At the DFT-HSE06 level, a neutral W-on-Pt antisite (site 2 of 2) in WPt3 (Pmmn) (32-atom cell, W-rich) (remark: doubtful: it includes the strain energy of another functional's geometry) shows a formation energy of 0.2 eV.
According to MACE-MPA-0 (machine-learned potential), Ca3Mg4 (P6_3/m) has a formation energy of 0.0 eV per atom.
At the DFT-PBEsol level, the (0001) surface of Mg4PdAu2 (R-3m) (14.6 Å film) shows a workfunction of 3.5 eV.
At the DFT-r2SCAN level, substitutional Na on the Ta site (Na_Ta) in Ta2Co (I4/mcm) (1-in-16 replacement) shows a lattice parameter a of 6.075 angstrom, a cell parameter along the c axis of 4.999 angstrom, an avg. dopant–NN distance (15 neighbors) of 2.999 angstrom and a relative variation of the volume per atom of 0.532 %.
At the r²SCAN+SOC level, TaRuSi (Pnma) shows a DOS within ~0.4 eV of EF of 0.559 states/eV per atom.
At the DFT-r2SCAN level, substitutional Al on the Pt site (Al_Pt) (next to 6 Pt and 6 Rh) in Rh5Pt7 (C2/m) (1-in-21 replacement) shows a lattice parameter a of 11.64 angstrom, a cell length b of 3.862 angstrom, a cell parameter along the c axis of 8.699 angstrom, an avg. dopant–NN distance (12 neighbors) of 2.701 angstrom and a relative variation of the volume per atom of -0.404 %.
At the vdW-DF2 level, a neutral Au vacancy in AuCu2Sn3 (P63/mmc) (36-atom cell) shows a DOS within ~0.4 eV of EF of 0.346 states/eV per atom.
At the DFT-r2SCAN level, Co3NiO8 (R-3m) (remark: doubtful: it includes the strain energy of another functional's geometry) shows a formation energy of -1.0 eV per atom.
According to MACE-MPA-0 (machine-learned potential), Pt3Ni2Au (P4/mmm) has a K0 of 207 GPa.
At the HSE06+D3(BJ) level, substitutional In on the Ti site (In_Ti) in CdI2-type TiTe2 (1-in-9 replacement) (remark: doubtful: it includes the strain energy of another functional's geometry) shows a substitution energy of 2.5 eV.
At the HSE12+SOC level, ZrW2MoN2(110) (P4mm) (thickness t = 8.5 Å) shows a workfunction of 3.9 eV.
According to r²SCAN+D3(BJ), a two-dimensional structure of ZrSnSSe3 (Pm) (2 layers thick) has a harmonic mean of the directional hole effective masses of 0.306 m_0.